Calculated properties

crystal; symmetry; system; functional; result
orthorhombic CdCu₂Nd₂; Cmmm; wavelength: 633, thickness: 10; GGA-PBEsol; "least plasma energy over polarisations 3.34 eV; ratio of the second-greatest to the greatest of the three principal plasma energies 0.90; reflectance at 633 nm 60 %; plasmonic quality −ε1/ε2 at 633 nm 0.50; lightness L* 79; redness a* 2"
orthorhombic ZrSc₂N₃; Immm; wavelength: 633, thickness: 10; GGA-PBEsol; "least plasma energy over polarisations 5.52 eV; ratio of the second-greatest to the greatest of the three principal plasma energies 0.99; width of the clear window above the lowest plasmon 0.36 eV; reflectance at 633 nm 3 %; plasmonic quality −ε1/ε2 at 633 nm 0.00; lightness L* 43"
rhombohedral Hf₃SrN₄; R3̄m; -; r²SCAN; "least plasma energy over polarisations 4.38 eV; ratio of the second-greatest to the greatest of the three principal plasma energies 1; share of sunlight that a flat surface absorbs 34 %; transmittance of daylight through a film 10 nm thick 86 %; plasmonic quality −ε1/ε2 at 633 nm 2.65; reflectance at 633 nm 79 %"
orthorhombic Tm₃S₄; Cmmm; -; r2SCAN+rVV10; "least plasma energy over polarisations 3.47 eV; ratio of the second-greatest to the greatest of the three principal plasma energies 0.98; share of sunlight that a flat surface absorbs 59 %; transmittance of daylight through a film 10 nm thick 90 %; plasmonic quality −ε1/ε2 at 633 nm 0.00; reflectance at 633 nm 6 %"